{"formula": "Cs4Ag2VAsTe8", "sg": "P-1", "case": "(001) surface plane", "xc": "r2SCAN+rVV10", "surface energy per unit area [J m⁻²]": 0.19}
{"formula": "Ag8PbMg25In6Te40", "sg": "P-4", "case": "(101) surface plane", "xc": "r2SCAN+rVV10", "remark": "perhaps lowered by a distortion", "surface energy per unit area [J m⁻²]": 0.50}
{"formula": "CaAuC4 (calcium gold carbide)", "sg": "P6/mmm", "case": "(0001) surface plane", "xc": "DFT-r2SCAN", "surface energy per unit area [J m⁻²]": 0.29}
{"formula": "Sc-Nb-Tc compound ScNb2Tc2", "sg": "I4/mmm", "case": "(001) surface plane", "xc": "DFT-r2SCAN", "surface energy per unit area [J m⁻²]": 2.08}
{"formula": "YAgO2 (yttrium silver oxide)", "sg": "P6_3/mmc", "case": "(21-30) surface plane", "xc": "DFT-r2SCAN", "surface energy per unit area [J m⁻²]": 1.01}
{"formula": "Bi4Ti3O12", "sg": "Pc", "case": "(010) surface", "xc": "DFT-r2SCAN", "surface energy per unit area [J m⁻²]": 1.04}
{"formula": "LaMg2Zn4", "sg": "I4/mmm", "case": "(103) surface", "xc": "DFT-r2SCAN", "surface energy per unit area [J m⁻²]": 0.91}
{"formula": "Ti16Ru15Sb", "sg": "Fm-3m", "case": "(110) surface", "xc": "DFT-PBEsol", "surface energy per unit area [J m⁻²]": 2.54}
{"formula": "Na-Pa-Pd compound NaPaPd6", "sg": "P4/mmm", "case": "(101) surface plane", "xc": "DFT-r2SCAN", "surface energy per unit area [J m⁻²]": 1.47}
{"formula": "cuprous oxide", "sg": "Cmme", "case": "(201) surface plane", "xc": "r2SCAN+U+rVV10", "surface energy per unit area [J m⁻²]": 0.96}
{"formula": "L10 PtHg", "case": "(100) surface plane", "xc": "DFT-r2SCAN", "surface energy per unit area [J m⁻²]": 0.86}
{"formula": "Ga2AlRhO6 (gallium aluminum rhodium oxide)", "sg": "P2_1/m", "case": "(20-1) surface plane", "xc": "DFT-r2SCAN", "surface energy per unit area [J m⁻²]": 1.01}
{"formula": "lithium sulfide", "sg": "P4_2/mnm", "case": "(310) surface plane", "xc": "DFT-r2SCAN", "remark": "perhaps lowered by a distortion", "surface energy per unit area [J m⁻²]": 0.45}
{"formula": "Rb3BAs2", "sg": "C2/c", "case": "(111) surface plane", "xc": "r2SCAN+rVV10", "surface energy per unit area [J m⁻²]": 0.24}
{"formula": "Co2WN3", "sg": "Imm2", "case": "(101) surface", "xc": "DFT-r2SCAN", "surface energy per unit area [J m⁻²]": 1.30}
{"formula": "Pd-Sn compound PdSn2", "sg": "I4/mcm", "case": "(112) surface plane", "xc": "DFT-r2SCAN", "surface energy per unit area [J m⁻²]": 0.53}